Task: estimate the DFT (PBEsol) result for PtCo4Ni3 (Pmm2).
Answer: B$_{0}$ 239 GPa

Task: estimate the DFT (PBEsol) result for BaTa4C6 (P4/mmm).
Answer: B$_{0}$ 175 GPa

Q: What does PET-MAD-S 1.6 (machine-learned potential) give for nickel gold oxide (Ni$_{3}$AuO) (Pm-3m, No. 221)?
A: The B$_{0}$ is 208 GPa.

Q: What does DFT (PBEsol) give for CaGe$_{2}$O$_{6}$Zn (R-3, No. 148)?
A: The B$_{0}$ is 117 GPa.

Task: estimate the MACE-MPA-0 (machine-learned potential) result for tantalum tungsten nitride (TaWN$_{2}$) (Imm2, No. 44).
Answer: B$_{0}$ 398 GPa

Task: estimate the DFT (PBEsol) result for intermetallic Sn$_{3}$Bi (I-42d, No. 122).
Answer: B$_{0}$ 55 GPa

Q: What does DFT (PBEsol) give for intermetallic CrAl$_{12}$ (Im-3, No. 204)?
A: The B$_{0}$ is 94 GPa.

Q: What does DFT (PBEsol) give for LaFe2Pb (P63/mmc)?
A: The B$_{0}$ is 78 GPa.